First-principles data

Crystal, Case, Functional, Remark, Result
amorphous InGaZnO4 (cooled at 3 K/ps), "In atom (bonded to 5 O at 2.07 to 2.21 Å), defect-free, quenched sample 5", LAK on r2SCAN geometries, "such values missed their lab check, which had only other elements; a learned potential made the glass", ¹¹⁵In quadrupole coupling C_Q (eQV_zz/h) 273 MHz
amorphous In-Ga-Zn-O (In:Ga:Zn = 4:1:1), "In atom (neighbours O at 2.06, 2.25, 2.26, 2.27 and 2.29 Å; H at 1.83 Å; nearest metal Zn at 3.12 Å; 1.83 Å from the defect) at interstitial H (charge -1; as H on metal; nearest metals In at 1.8 Å, In at 2.0 Å, In at 2.9 Å, In at 3.0 Å and Ga at 3.0 Å)", r2SCAN, "such values missed their lab check, which had only other elements; a learned potential made the glass; usually not the lowest form at this charge", ¹¹⁵In quadrupole coupling C_Q (eQV_zz/h) -333 MHz; ηQ 0.26
amorphous In-Ga-Zn-O (In:Ga:Zn = 3:1:2), "In atom (bonded to 6 O at 2.06 to 2.58 Å), defect-free quenched configuration #7", r2SCAN, "such values missed their lab check, which had only other elements; a learned potential made the glass; the sign means little, as η is near 1", ¹¹⁵In quadrupole coupling C_Q (eQV_zz/h) 293 MHz; ηQ 0.97
amorphous ternary oxide containing indium and zinc in a mole ratio of 1 to 1, "In atom (bonded to 5 O; to 4 O without the defect; 2.63 Å from the defect) at interstitial H (charge -1; as a hydroxyl; nearest metals In at 2.6 Å, In at 2.7 Å, In at 2.7 Å, Zn at 2.9 Å and Zn at 3.1 Å)", HSE06 on r2SCAN geometries, "such values missed their lab check, which had only other elements; a learned potential made the glass; metals trap two of the electrons, and in HSE06 such forms are almost never as stable as charge +1; includes a lasting rearrangement of the glass", ¹¹⁵In quadrupole coupling C_Q (eQV_zz/h) -306 MHz
amorphous-phase In2O3, "In atom (bonded to 6 O; 3.56 Å from the defect) at interstitial H (charge -1; as H on metal; nearest metals In at 1.8 Å, In at 2.0 Å, In at 3.1 Å, In at 3.4 Å and In at 3.4 Å)", r2SCAN, "such values missed their lab check, which had only other elements; a learned potential made the glass; usually not the lowest form at this charge; includes a lasting rearrangement of the glass; the sign means little, as η is near 1", ¹¹⁵In quadrupole coupling C_Q (eQV_zz/h) 134 MHz; ηQ 0.94
amorphous ternary oxide containing indium and gallium in a mole ratio of 3 to 1, "In atom (bonded to 5 O; 2.59 Å from the defect) at interstitial H (charge +1; as a hydroxyl; nearest metals In at 2.6 Å, In at 2.6 Å, Ga at 2.8 Å, In at 2.8 Å and In at 3.2 Å)", LAK on r2SCAN geometries, "such values missed their lab check, which had only other elements; a learned potential made the glass; includes a lasting rearrangement of the glass", ¹¹⁵In quadrupole coupling C_Q (eQV_zz/h) -113 MHz